Simulation summary

A Ti-for-Si substitution (Ti_Si) in sinoite (disilicon dinitride oxide) (ground-state configuration in each charge state) was studied in r2SCAN meta-GGA (remark: not checked against measurements), where its relaxation volume (charge 0) equals 8.7 Å³, its slope of the formation energy with tensile biaxial strain in the (001) plane (charge 0) equals -137 meV/% and its slope of the formation energy with tensile strain under uniaxial stress along [100] (charge 0) equals -71 meV/%.
Within ωB97M-V/SMD//B3LYP-D4, the intermediate in the aqueous cleavage of the Si-N bond of Si(NH2)(OH)2-NH2 (a cluster model of silicon nitride) by HF (3 further explicit waters, etchant at 1 mol/L, associative path; at this point: adduct) is found to have a Si-N Wiberg bond order (bond to the leaving group) of 0.43, an intrinsic atomic orbital charge on the central Si of 1.87 e, an intrinsic atomic orbital charge on the leaving N of -0.78 e and a Si-F Wiberg bond order (new bond) of 0.50.
the formation of P(O)(OH)2(OGe(OH)3) and SiH3(OH) from H3PO4 and Ge(OH)3(OSiH3) in water (in pure water, 1 M undissociated molecules, continuum solvation only) was studied in r2SCAN-D4/SMD//B3LYP-D4 (remark: checked against only a few measurements), where its Gibbs energy of reaction at 25 °C equals 6.7 kJ/mol.
The reaction Si-O + H2O → Si-OH + H-O of one molecule with one Si-O bond in a-Y2Si2O7 (at a representative 1.62 Å Si–O bond, with the attacked Si coordinated by 4 O, and the leaving O by 1 Si and 2 Y at 96° and 122° to that bond) was studied in r2SCAN+rVV10 (remark: a learned potential made the glass; other bonds change too; the molecule splits at another bond first; the attacked bond doesn't fully break), where its zero-point correction to the reaction energy (from the free gas and the empty glass) equals 0.16 eV.
An O atom (bonded to 3 Zn; 3.56 Å from the defect) at interstitial H (charge -1; as H on metal; nearest metals Zn at 1.7 Å, Zn at 1.7 Å, Zn at 2.9 Å, Ga at 3.0 Å and Zn at 3.3 Å) in amorphous mixed oxide of indium, gallium and zinc in the atomic proportions 1:3:6 was studied in LAK on r2SCAN geometries (remark: such values missed their lab check; a learned potential made the glass; usually not the lowest form at this charge; includes a lasting rearrangement of the glass; the sign means little, as η is near 1), where its quadrupole coupling C_Q of ¹⁷O equals 4.05 MHz.
hydrogen interstitial defect in amorphous In-Ga-Zn oxide of metal composition In:Ga:Zn = 2:1:3 (q = -1, hydroxyl, d(O–Zn) = 2.16, 2.28 Å, d(O–In) = 2.19 Å, d(H···O) = 2.09 Å to the next O) was studied in r2SCAN meta-GGA (remark: a learned potential made the glass; this method's wavenumbers just missed their lab check), where its harmonic O-H stretch wavenumber equals 3562 cm-1, its O-H bond length equals 0.974 Å and its Bader charge of H equals 0.57 e.
Within optB88-vdW//rev-vdW-DF2, the reaction 2 [Al(N(CH3)2)3]2(g) + TiCl4(g) → TiAl2(s) + 2 Al(N(CH3)2)Cl2(g) + 10 CH3NCH2(g) + 5 H2(g) (remark: this method missed its lab check, putting depositions too far uphill) is found to have an electronic reaction energy of 18.10 eV, a reaction free energy with each gas at 1 bar (200 °C) of 5.60 eV, a reaction free energy with each gas at 1 bar (300 °C) of 3.39 eV and a reaction free energy with each gas at 1 bar (400 °C) of 1.17 eV.
Be-substituted polar orthorhombic ZrO2 with Be on 3.12% of cation sites and 1.56% of the O sites vacant to compensate it ((111) layer strained biaxially by 0%, random alloy modelled by a single Zr31BeO63 SQS, no domain walls, long axis as 1 and polarization direction as 3, fluorite taken as the nonpolar reference) was studied in r2SCAN+rVV10, where its clamped-ion elastic constant C33 equals 422 GPa.